Simulation summary

- WSe2, 6 layers, stacking AbA BcB AbA BcB CaC BcB, stacking listed bottom to top, anions in uppercase: HSE06 on r²SCAN+rVV10 geometries (remark: not checked against measurements) CBM weight on layer 5 from the bottom 9 %, CBM weight on layer 6 from the bottom 3 %